Simulation summary

CuPt3 in P4/mmm by DFT (r2SCAN) → energy of formation -0.08 eV per atom
VSnS3Se in P3m1 by hybrid DFT (HSE06) (remark: doubtful: it includes the strain energy of another functional's geometry) → energy of formation -0.62 eV per atom
Sn2ZnBeN4 in I-4 by DFT (PBEsol) → energy of formation -0.25 eV per atom
MgHg2BeTe4 in I-4 by MACE-MPA-0 (machine-learned potential) → energy of formation -0.39 eV per atom
ZrRh2Ag in P4/mmm by DFT (PBEsol) → energy of formation -0.52 eV per atom
ZrNiAgAl in P-3m1 by PET-OMat-S (machine-learned potential) → energy of formation -0.38 eV per atom
InNiPt2 in P4/mmm by PET-OMat-S (machine-learned potential) → energy of formation -0.30 eV per atom
CuIn2Pt3 in P-3m1 by OFR2 → energy of formation -0.17 eV per atom
CdAgCsO2 in C2/m by r2SCAN+rVV10 → energy of formation -0.95 eV per atom
CdTlPCl6 in P312 by DFT (r2SCAN) → energy of formation -0.95 eV per atom
ordered Hg0.25Zn0.75S0.25Te0.75 in R3m by optB88-vdW → energy of formation -0.40 eV per atom
ordered SnS1.5Se0.5 in Pmn21 by PET-OMat-S (machine-learned potential) (remark: doubtful: it includes the strain energy of another functional's geometry) → energy of formation -0.36 eV per atom